MS-B86bl run on A15 Nb3Te, As atom occupying a Nb lattice site (As_Nb), 8.33% As finished: DOS within ~0.4 eV of EF = 0.580 states/eV per atom
optPBE-vdW run on Zr3TaWC5 in #8 finished: DOS within ~0.4 eV of EF = 0.274 states/eV per atom
DFT-HSE06 run on HfZr4TiN6 in P3m1, neutral Zr vacancy (site 2 of 4), 36-atom cell finished: DOS within ~0.4 eV of EF = 0.263 states/eV per atom
v2-sregTM run on Zr4AlAs in #124, neutral interstitial N (N_i), 24-atom cell finished: DOS within ~0.4 eV of EF = 0.674 states/eV per atom